Crystal; Space group; Method; Remark; Energy of mixing ΔE_mix (reference states: Pt3Ga and Pd3Ga, both in space group Pm-3m) [meV/atom]
Pd5PtGa2; I4/mmm; vdW-DF-C09; doubtful: it includes the strain energy of another functional's geometry; -2.142
PdPt5Ga2; I4/mmm; DFT-PBE; doubtful: the cell and its end members may not have kept one structure; -2.534